First-principles data

Formula & System & Functional & Remark & Result \\
\hline
Li single atom on suspended monolayer h-BN with a single V_N defect & - & HSE06+rVV10 on r2SCAN+rVV10 geometries & not checked against measurements & barrier to pass through the sheet from where it lands (from above) 3.06 eV; barrier to pass through the sheet from where it lands (from below) 3.06 eV \\
gaseous RhCl(PF3) & name: chloro(trifluorophosphine)rhodium & ωB97X-D3(BJ) & a ground state's spin is unsure & Hirshfeld charge on the Rh atom 0.35 e; Hirshfeld charge on the Cl atom -0.39 e; Hirshfeld charge on the trifluorophosphine ligand 0.05 e; Hirshfeld spin population on the Rh atom 1.91; Hirshfeld spin population on the Cl atom 0.05; Hirshfeld spin population on the trifluorophosphine ligand 0.04 \\